Formula, Space group, Functional, net magnetic moment μ [μ_B/atom]
Rb2Pt4Pb3, Fmmm, r2SCAN+rVV10, 0.00